{"formula": "Er6C3Te2", "sg": "C2/m, No. 12", "xc": "DFT (r2SCAN)", "B0 [GPa]": 82}